DFT results

Task: estimate the mTASK result for rhombohedral MgHfO₃(10-11) surface (space group No. 148) (13.1 Å thick film).
Answer: ionization energy 6.2 eV

Task: estimate the LDA result for cubic PdNiZnIn(110) surface (space group No. 216) (6.5 Å thick film).
Answer: E_vac − EF 4.7 eV

Q: What does r2SCAN give for tetragonal MgZrPd₂ (space group No. 123)?
A: The average volume per atom is 17 Å³ per atom.

Q: What does PBEsol give for monoclinic Zr₃Ti₂O₅ (space group No. 12) (remark: doubtful: the average over energy may be far from the value at the Fermi level itself, and can even change the other way)?
A: The N(E) within ~0.4 eV of EF is 0.442 states/eV per atom.

Q: What does r²SCAN+SOC give for Ag replacing Pt (next to 12 Pt) in cubic Pt₇Pd (space group No. 225) (substitution level 1/28)?
A: The N(E) within ~0.4 eV of EF is 1.347 states/eV per atom.

Task: estimate the PBEsol result for ZrV6Fe2 (space group C2/m).
Answer: N(E) within ~0.4 eV of EF 0.998 states/eV per atom, G_VRH 59.31 GPa, E_VRH 161.9 GPa, maximum phonon frequency at Γ (simulation cell) 310.6 cm⁻¹, Poisson's ratio νH in the Hill approximation 0.364 and aggregate compressional wave velocity VP 6.213 km s⁻¹

Q: What does PET-OMAD-S (machine-learned potential) give for orthorhombic Ru₃Pd₃Al₅Ga (space group No. 35)?
A: The average volume per atom is 14 Å³ per atom.

Q: What does r2SCAN give for Hf replacing Al in chalcopyrite AgAlTe₂ (substitution level 1/10)?
A: The total spin magnetic moment of the cell is 1 μ_B and the largest single-site spin moment (m_max) is 0.553 μ_B.

Q: What does r2SCAN give for neutral Rh on the Mn site in tetragonal TiMnRh₂ (space group No. 123) (calculated in a cell of 32 atoms)?
A: The N(E) within ~0.4 eV of EF is 0.386 states/eV per atom, the spin polarization P close to the Fermi level is -9.41 %, the total spin magnetic moment of the cell is 37.48 μ_B and the largest single-site spin moment (m_max) is 4.156 μ_B.

Q: What does LDA give for tetragonal Cs₂MgBr₄ (space group No. 139)?
A: The hole effective mass (harmonic mean over directions) is 1.377 m₀, the G_VRH is 8.33 GPa, the E_VRH is 22.41 GPa, the C11 is 46.14 GPa, the C12 is 11.88 GPa and the C13 is 13.51 GPa.

Task: estimate the HSE06 result for Cu replacing Fe in tetragonal Fe₂TlSe₂ (space group No. 139) (substitution level 1/10).
Answer: total spin magnetic moment of the cell 32 μ_B and largest single-site spin moment (m_max) 3.418 μ_B

Q: What does EAM (force field) give for monoclinic Pd₅Ag₂ (space group No. 15)?
A: The B0 is 164 GPa.